Computed values

## Li1 N2 P1 in I-42d, tetragonal, (110) facet, 9.7 Å thick film
DFT (LDA) results
electron affinity: 3.5 eV

## Ag4 Br1 Cl1 I2 in I4mm, tetragonal, ultrathin sheet, 2-layer-thick film
vdW-DF-C09 results
remark: doubtful
electron affinity: 5.0 eV

## Cd2 Se2 Sn1 Te1 in P3m1, trigonal, (11-20) facet, 4.2 Å thick film
DFT-PBE results
electron affinity: 3.3 eV

## Ca4 Sb2 Se1 in P-6m2, hexagonal, (11-20) facet, 7.4 Å thick film
hybrid DFT (HSE06) results
electron affinity: 2.7 eV

## zinc-blende titanium monocarbide in F-43m, cubic, (110) facet, 11.7 Å thick film
hybrid DFT (HSE06) results
electron affinity: 3.1 eV

## Mg1 Te2 Zn1 in Pmn21, orthorhombic, (100) facet, 6.7 Å thick film
PW91 results
electron affinity: 3.0 eV

## rutile HfO2 in P42/mnm, (001) surface, 11.2 Å film
DFT (r2SCAN) results
electron affinity: 1.7 eV
measured: HfO2 (phase not stated): electron affinity = 2.7 eV

## Ga2 N5 Sc3 in I4/mmm, tetragonal, (110) facet, 8.8 Å thick film
DFT-PBEsol results
electron affinity: 3.2 eV

## MgSiAs2, (11-20) film, about 10 Å thick (on the ordered crystal's own axes), with Bi for the outermost As
hybrid DFT (HSE06) results
electron affinity: 4.0 eV

## gamma-indium sulphide in P-3m1, trigonal, ultrathin sheet, 2-layer-thick film
vdW-DF-cx results
electron affinity: 6.1 eV

## CuPt-ordered GaAlAs2, (11-20) facet, 8.0 Å thick film
DFT-PBE results
electron affinity: 4.1 eV

## aluminium oxide (Al2O3), (0001)-oriented film, approximately 11 Å thick, with Sc on the outermost Al sites
DFT-PBEsol results
electron affinity: 1.0 eV

## Ge1 Mn1 P2 Se6 in C2, monoclinic, ultrathin sheet, 1L
rev-vdW-DF2 results
electron affinity: 4.6 eV

## gallium(II) telluride (GaTe), neutral Te vacancy in a sheet, 36-atom simulation cell
RPBE results
remark: doubtful
electron affinity: 4.2 eV

## Ca2Ge in Pnma, (010) surface, 7.2 Å film
hybrid DFT (HSE06) results
electron affinity: 3.0 eV

## BeZn2S2Te in Imm2, (010) surface, 7.8 Å film
DFT-PBE results
electron affinity: 3.3 eV